Task: estimate the r²SCAN result for the (112) surface plane of tetragonal Nb₄NiGe in I422 (non-spin-polarized).
Answer: work function 4.0 eV